Formula & Space group & System & Theory & Elapsed time t at peak PE [fs] & Displacement of the primary knock-on atom from its lattice site at maximum potential energy [Å] & Shortest Al-Al interatomic distance in the supercell during the trajectory [Å] & d$_{min}$(Al–Sb) reached in the cell [Å] & Shortest Sb-Sb interatomic distance in the supercell during the trajectory [Å] \\
\hline
aluminum antimonide & F-43m, no. 216 & Al primary knock-on atom (PKA), PKA coordinated by 4 Sb, 144-atom supercell, 0 K, recoil direction [-1 -0.72 0.65], 11° from the direction to a bonded neighbor, impact parameter 0.5 Å with the Sb atom 2.6 Å ahead, single trajectory, PKA energy 18.8 eV & r2SCAN molecular dynamics & 12.7 & 1.17 & 2.17 & 1.62 & 2.39 \\